compound & space group & theory & remark & top optical phonon [cm⁻¹] \\
\hline
WNi2Al & P4/mmm, #123 & MACE-MPA-0 (machine-learned potential) & without LO-TO splitting & 286 \\
BaAg3Pb & I4mm, #107 & HSE06 & without LO-TO splitting & 136 \\
ScHf3Zr2 & P-62m & GGA-PBEsol & without LO-TO splitting & 218 \\
AsAt3 & R-3, #148 & LDA & without LO-TO splitting & 186 \\